DFT results

formula & space group & case & theory & result \\
\hline
Co9Fe & P-6m2 & under uniaxial strain of +4.5% in the [1-100] direction, other dimensions fixed & GGA-PBE & density of states N(E) averaged over approximately E_F ± 0.2 eV 0.989 states/eV per atom; DOS spin polarization near E_F -67.43 %; maximum local spin moment 2.511 μB; strain-induced change in total energy 18.34 meV atom⁻¹; σ (uniaxial, tension positive) 11.57 GPa \\
Al2ScBN4 & Pm & - & PET-MAD-S 1.6 (machine-learned potential) & average volume per atom 10.0 Å³ per atom \\
Zn2CdMgTe4 & P3m1 & - & MACE-MPA-0 (machine-learned potential) & average volume per atom 32.8 Å³ per atom \\
AlGa2As3 & Imm2 & (001) plane strained biaxially by +2%, remaining dimensions unchanged & SevenNet-l3i5 (machine-learned potential) & softest optical mode frequency at q = 0 (negative if unstable) 85.99 cm⁻¹ \\